Computed values

At the r²SCAN (Freysoldt) level, C in Al17Ga29B2N48 at −2% strain shows a depth of the (+/−) level of 0.107 eV and an effective electron correlation energy U of 0.0466 eV. At the PBEsol level, Si: silicon with 1 Al added and 3 Si removed, in charge state +1, structure bb2fb3 shows an E − E$_{start}$ of 0.17 eV. At the DFT (r2SCAN) level, Fe$_5$Ge$_2$TiV$_2$ (space group R-3m) shows a volumetric mass density of 7.88 g/cc, a formation energy with respect to competing phases of 100 meV atom⁻¹, a cohesive energy of 4.69 eV/atom and a density of states at the Fermi level of 0.49 per eV per atom. According to the study of a defect (r²SCAN+rVV10, against HSE06's band edges), H$_{\mathrm{i}}$ in monoclinic arsenic triselenide has a defect formation energy at mid-gap under the most favorable growth conditions of 1.50 eV. At the DFT (r2SCAN) level, the (211) surface of AgTe (space group Fm-3m) shows a γ$_{surf}$ of 0.3 J/m². At the DFT (r2SCAN) level, NiSbSm (space group P6$_3$/mmc) (remark: 4f moments left out) shows a net spin moment of 0.0 μB/atom. At the DFT (r2SCAN) level, AlNTi$_2$ MAX phase shows a V/N of 13 Å³ per atom. At the r²SCAN+rVV10 level, CsIr$_2$P$_2$ (space group I4/mmm) shows a calculated energy band gap of 0.0 eV. According to r²SCAN+rVV10, Ca3BiBr3 (space group Pm-3m) has a net spin moment of 0.0 μB/atom. According to HSE06+D3, hafnium dichloride (space group R-3m) has a V/N of 21 Å³ per atom. According to DFT (r2SCAN), As$_2$YZn (space group P4/nmm) has a formation enthalpy of -0.8 eV/atom. At the GW (G0W0 from r²SCAN) level, perovskite cesium calcium hydride (start: r²SCAN) shows a calculated energy band gap of 5.9 eV. At the DFT (r2SCAN) level, Ca2Pd6B (space group P4/mmm) shows a formation enthalpy of -0.6 eV/atom. According to DFT (r2SCAN), Hf4CS (space group R3m) has a formation enthalpy of -1.0 eV/atom. At the r²SCAN, of the electrons alone, at long wavelengths level, GaAlO3 (space group Pna21) shows a refractive index of 1.851 and a birefringence of 0.012. At the r²SCAN+rVV10 level, CdS$_4$SnSr (space group I-4) shows a volumetric mass density of 4.13 g/cc, a formation energy with respect to competing phases of 50 meV atom⁻¹ and a cohesive energy of 3.85 eV/atom. When CdS4SnSr (orthorhombic) is measured, the density is 4.128 g/cm³ (calculated from X-ray cell).